First-principles data

Crystal	Symmetry	Case	Theory	Remark	Result
RuAl(110) (clean surface)	-	reacted TiI4 (split into I3Ti (on Al and Ru) and I (on Al and Ru)), adsorbate coverage of 1.00 per nm²	r2SCAN on r2SCAN+rVV10 geometries	other products may be lower	work function with the adsorbate 4.34 eV
W	Im-3m	off-center H on W's site	RPBE + defect scattering theory	spin-orbit coupling would change it	residual resistivity in the dilute limit 10.7 μΩ cm per at.%